Simulation summary

| crystal | symmetry | case | theory | result |
|---|---|---|---|---|
| Hf3 Ir2 Nb3 | Pmm2, no. 25 | - | PBEsol+DMFT | long-time d-shell moment in the paramagnet (maximum over sites) 0.062 μB; largest instantaneous d-shell magnetic moment 1.733 μB; QP mass enhancement 1.044 |
| Ag3 Se4 V1 | Ima2, no. 46 | - | PBEsol+DMFT | long-time d-shell moment in the paramagnet (maximum over sites) 0.618 μB; largest instantaneous d-shell magnetic moment 1.927 μB; QP mass enhancement 1.582 |
| Ta2W3Mo2 | R-3m | - | PBEsol+DMFT | long-time d-shell moment in the paramagnet (maximum over sites) 0.055 μB; largest instantaneous d-shell magnetic moment 1.710 μB; QP mass enhancement 1.022 |
| Al2 Co4 Cr1 Mn1 | P4/mmm, no. 123 | - | PBEsol+DMFT | long-time d-shell moment in the paramagnet (maximum over sites) 3.293 μB; largest instantaneous d-shell magnetic moment 3.503 μB |
| Al1 B2 V2 | Cmmm, no. 65 | lattice parameters set to Mn2AlB2 values | PBEsol+DMFT | long-time d-shell moment in the paramagnet (maximum over sites) 0.297 μB; largest instantaneous d-shell magnetic moment 1.802 μB; QP mass enhancement 1.279 |
| Mn1 Pd5 | Amm2, no. 38 | uniaxial strain ε = +1.5% along [100] | PBEsol+DMFT | long-time d-shell moment in the paramagnet (maximum over sites) 4.146 μB; largest instantaneous d-shell magnetic moment 4.218 μB |
| Ni1 O6 Sr1 Te1 | P312, no. 149 | - | PBEsol+DMFT | long-time d-shell moment in the paramagnet (maximum over sites) 0.013 μB; largest instantaneous d-shell magnetic moment 1.176 μB |
| Ge2 Mn1 Ni1 Sr1 | I-4m2, no. 119 | (110) in-plane biaxial strain of -1% | PBEsol+DMFT | long-time d-shell moment in the paramagnet (maximum over sites) 2.427 μB; largest instantaneous d-shell magnetic moment 2.921 μB |
| Mo3CoPt2Ni2 | Pmmm | - | PBEsol+DMFT | long-time d-shell moment in the paramagnet (maximum over sites) 0.515 μB; largest instantaneous d-shell magnetic moment 1.788 μB; QP mass enhancement 1.407 |
| Mo2V2STe7 | P3m1 | -0.5% uniaxial strain along [0001] | PBEsol+DMFT | long-time d-shell moment in the paramagnet (maximum over sites) 0.739 μB; largest instantaneous d-shell magnetic moment 2.002 μB; QP mass enhancement 1.629 |
| Cd1 La2 O2 Pd1 Sb2 | P-4m2, no. 115 | lattice parameters set to La2PdZnSb2O2 values | PBEsol+DMFT | long-time d-shell moment in the paramagnet (maximum over sites) 0.014 μB; largest instantaneous d-shell magnetic moment 0.642 μB; QP mass enhancement 1.010 |
| S2 Se2 V1 Zr1 | P-6m2, no. 187 | lattice parameters set to MoVS2Se2 values | PBEsol+DMFT | long-time d-shell moment in the paramagnet (maximum over sites) 0.534 μB; largest instantaneous d-shell magnetic moment 1.835 μB; QP mass enhancement 1.343 |